Computed values

| compound | case | method | highest harmonic wavenumber [cm-1] |
|---|---|---|---|
| aqueous [CoF2(H2O)4] | octahedral, quartet | B3LYP-D4/C-PCM with no outer waters | 3834 |
| [Ga(C3H4N2)(OH)(H2O)4]²⁺ in aqueous solution | octahedral, singlet, ligand bound by 1 ring N, protonated at ring N; ligand, in any protonation state: imidazole | B3LYP-D4/C-PCM with no outer waters | 3819 |
| aqueous [Co(C5H7O2)(H2O)4]⁺ | octahedral, quartet, ligand bound by 2 carbonyl O; ligand, in any protonation state: acetylacetonate | B3LYP-D4/C-PCM with no outer waters | 3831 |
| [Hg(C2H3N3)(H2O)5]²⁺ in aqueous solution | octahedral, singlet, ligand bound by 1 ring N, protonated at ring N; ligand, in any protonation state: 1,2,4-triazole | B3LYP-D4/C-PCM with no outer waters | 3830 |
| aqueous [SnF(OH)4(H2O)]⁻ | octahedral, singlet | B3LYP-D4/C-PCM with no outer waters | 3815 |
| [Mn(NO3)(OH)(H2O)4] in water | octahedral, sextet, ligand bound by 1 O; ligand, in any protonation state: nitrate | B3LYP-D4/C-PCM with no outer waters | 3835 |
| aqueous [Ru(NH3)4(OH)(H2O)]²⁺ | octahedral, doublet | B3LYP-D4/C-PCM with no outer waters | 3800 |
| aqueous [BOF3]²⁻ ion | tetrahedrally coordinated, S = 0 state | B3LYP-D4/C-PCM with no outer waters | 1212 |
| aqueous [SiO2(OH)2]²⁻ | tetrahedral, singlet | B3LYP-D4/C-PCM with no outer waters | 3818 |
| VCl(OH)3(H2O)⁻ (aq) | trigonal bipyramidal, triplet | B3LYP-D4/C-PCM with no outer waters | 3821 |
| [Cu(CH5N)(H2O)3]⁺ cation in water | roughly seesaw, singlet, ligand bound by 1 amine N; ligand, in any protonation state: methylamine | B3LYP-D4/C-PCM with no outer waters | 3845 |
| TeOF(OH)4⁻ (aq) | six-coordinate octahedral, total spin 0 | B3LYP-D4/C-PCM with no outer waters | 3747 |
| [Sn(C2H6O7P2)(OH)2(H2O)2] in water | octahedral, singlet, ligand bound by 2 phosphoryl O, protonated at alcohol O and phosphoryl O ×2; ligand, in any protonation state: 1-hydroxyethane-1,1-diphosphonate | B3LYP-D4/C-PCM with no outer waters | 3778 |
| aqueous [Cd(C5H7O2)(H2O)5]⁺ | pentagonal bipyramidal, singlet, ligand bound by 2 carbonyl O; ligand, in any protonation state: acetylacetonate | B3LYP-D4/C-PCM with no outer waters | 3835 |
| [IrCl(OH)(H2O)4]⁺ cation in water | six-coordinate octahedral, total spin 0 | B3LYP-D4/C-PCM with no outer waters | 3780 |
| aqueous [PtCl6]²⁻ ion | six-coordinate octahedral, total spin 0 | B3LYP-D4/C-PCM with no outer waters | 315 |
| [SnF2(H2O)] in water | distorted trigonal pyramidal, singlet | B3LYP-D4/C-PCM with no outer waters | 3796 |
| aqueous [Ru(C3H3O4)(H2O)4]²⁺ | octahedral, doublet, ligand bound by 2 carboxyl O, protonated at carboxyl O; ligand, in any protonation state: malonate | B3LYP-D4/C-PCM with no outer waters | 3786 |
| [Ce(C6H5O2)(H2O)7]²⁺ in aqueous solution | capped square antiprismatic, doublet, ligand bound by 1 phenolic O and 1 phenolic OH, protonated at coordinated phenolic O; ligand, in any protonation state: catecholate | B3LYP-D4/C-PCM with no outer waters | 3841 |
| aqueous [NiF(H2O)5]⁺ | octahedral, triplet | B3LYP-D4/C-PCM with no outer waters | 3827 |
| [Ni(NH3)3(H2O)3]²⁺ in aqueous solution | octahedral coordination, spin triplet | B3LYP-D4/C-PCM with no outer waters | 3830 |
| [Cu(C2H4NO2)(OH)(H2O)2] in water | square pyramidal, doublet, ligand bound by 1 amine N and 1 carboxyl O; ligand, in any protonation state: glycinate | B3LYP-D4/C-PCM with no outer waters | 3844 |
| Sb(HO2)(OH)5⁻ (aq) | octahedral, singlet, ligand bound by 1 O, protonated at O; ligand, in any protonation state: peroxide | B3LYP-D4/C-PCM with no outer waters | 3778 |
| [Si(C2H3O2)2(OH)2] in water | tetrahedral, singlet, ligand bound by 2 carboxyl O; ligand, in any protonation state: acetate | B3LYP-D4/C-PCM with no outer waters | 3801 |
| aqueous [SiO2F2]²⁻ ion | tetrahedrally coordinated, S = 0 state | B3LYP-D4/C-PCM with no outer waters | 1067 |
| [Si(C6H4NO2)(OH)3] in water | trigonal bipyramidal, singlet, ligand bound by 1 carboxyl O and 1 ring N; ligand, in any protonation state: picolinate | B3LYP-D4/C-PCM with no outer waters | 3821 |
| [Sr(NH3)(OH)(H2O)5]⁺ cation in water | pentagonal-bipyramidal geometry, singlet state | B3LYP-D4/C-PCM with no outer waters | 3852 |
| hydrated C3H5N2⁺ ion in solution | singlet, protonated at ring N ×2; ligand, in any protonation state: pyrazole | B3LYP-D4/C-PCM with no outer waters | 3569 |
| aqueous [CrO2F4]²⁻ ion | six-coordinate octahedral, total spin 0 | B3LYP-D4/C-PCM with no outer waters | 984 |
| [As(H2PO4)(OH)2] in water | trigonal pyramidal, singlet, ligand bound by 1 phosphoryl O, protonated at phosphoryl O ×2; ligand, in any protonation state: phosphate | B3LYP-D4/C-PCM with no outer waters | 3744 |
| [TiCl2(H2O)4]⁺ cation in water | octahedral structure, 2S + 1 = 2 | B3LYP-D4/C-PCM with no outer waters | 3814 |
| aqueous C7H4O3²⁻ | singlet; ligand, in any protonation state: salicylate | B3LYP-D4/C-PCM with no outer waters | 3185 |